DFT results

one CH₄ molecule interacting with a free-standing graphene sheet with a naphthalene-shaped ten-atom vacancy whose 8 edge atoms are each bonded to one H atom, at the penetration transition state
functional: r2SCAN+rVV10
harmonic frequency of the guest's 7th highest mode (frozen sheet): 1330 cm^-1
harmonic frequency of the guest's 8th highest mode (frozen sheet): 1326 cm^-1
harmonic frequency of the guest's 9th highest mode (frozen sheet): 1305 cm^-1
harmonic frequency of the guest's 10th highest mode (frozen sheet): 295 cm^-1
harmonic frequency of the guest's 11th highest mode (frozen sheet): 238 cm^-1
harmonic frequency of the guest's 12th highest mode (frozen sheet): 187 cm^-1